Calculated properties

Q: What does HSE06 give for the point defect Ru$_{In}$ in a-InGaZnO$_4$ (mean value for the sites sampled) (remark: this method missed its lab check; a learned potential made the glass)?
A: The vertical level above valence band (charge +3 to +2) is 1.24 eV, the vertical level below conduction band (charge +3 to +2) is 1.45 eV, the vertical level above valence band (charge +2 to +1) is 2.22 eV, the vertical level below conduction band (charge +2 to +1) is 0.47 eV, the vertical level above valence band (charge +1 to +2) is 0.41 eV and the vertical level below conduction band (charge +1 to +2) is 2.28 eV.